Simulation summary

The reaction SiH2Cl2(g) → SiHCl2* + H* (dissociative adsorption) at the two atoms of one dimer (bare Si and bare Si) on clean Si0.75Ge0.25(001)-(2×1) surface, pseudomorphically strained to Si (−1.0% strain) (2.36 nm² slab cell) was studied in transition-state theory on HSE06-D3(BJ)//r2SCAN+rVV10 (remark: r2SCAN+rVV10 missed its lab check on barriers; one random arrangement of the alloy), where its log10 of the rate coefficient in s⁻¹ for crossing the barrier out of the adsorbed state at 800 °C equals 10.6 and its log10 of the rate coefficient in s⁻¹ for crossing the barrier out of the adsorbed state at 1000 °C equals 10.8. A nearest-neighbor Ge_Al–V_O pair in α-aluminium oxide (space group R-3c) (charge 0, spin 1/2, about C1 symmetry, nucleus: O with 3 Al at 1.81 to 1.92 Å, 2.31 Å from the atom with the most spin) was studied in DD-PBE0 on HSE06 geometries, where its ¹⁷O hyperfine coupling (Axx + Ayy + Azz)/3 equals -34.9 MHz, its anisotropic ¹⁷O hyperfine coupling constant b (A∥ = a + 2b) equals -6.54 MHz, its CQ(¹⁷O) equals 2.74 MHz and its net unpaired spin inside the atomic Voronoi polyhedron equals 0.041 electrons. Ni_i in aluminum nitride (charge state +2, 2 unpaired electrons, free-carrier scattering neglected, defect concentration 1 × 10²⁰ cm⁻³, directionally averaged) was studied in r2SCAN + T-matrix and Boltzmann transport (remark: this method missed its lab check on dopants that give free carriers; the defect's scattering is probably a little low; leaves out scattering by the defect's spin or reorientation), where its lattice thermal conductivity κL at 200 K equals 230 W/(m·K), its lattice thermal conductivity κL at 400 K equals 119 W/(m·K) and its lattice thermal conductivity κL at 600 K equals 84.3 W/(m·K). the gas-phase DEA reaction IrH(PF3)2 + e⁻ → Ir(PF3)2⁻ + H was studied in ωB97M-V//ωB97X-D3(BJ) (remark: not checked against measurements), where its thermodynamic threshold (T = 0 K) equals 0.58 eV.